Simulation summary

Crystal	Symmetry	System	Functional	Remark	Result
Al	Fm-3m, No. 225	suspended 0.55 nm diameter [100]-oriented nanowire, 6 atoms in one repeat length	DFT-r2SCAN	this method missed its lab check on elements' work functions; partly reconstructed from the ideal cut	Φ 3.79 eV
Ru(10-11) with an adlayer of Al atoms	-	surface cell area 0.93 nm²	rev-vdW-DF2	-	eΦ at an adsorbate coverage of 1.1 per nm² 4.91 eV; layer-averaged Bader charge of the adsorbates at a surface density of 1.1 nm⁻² 1.17 e; eΦ at an adsorbate coverage of 4.3 per nm² 4.41 eV; layer-averaged Bader charge of the adsorbates at a surface density of 4.3 nm⁻² 1.12 e; eΦ at an adsorbate coverage of 7.6 per nm² 4.26 eV; layer-averaged Bader charge of the adsorbates at a surface density of 7.6 nm⁻² 1.05 e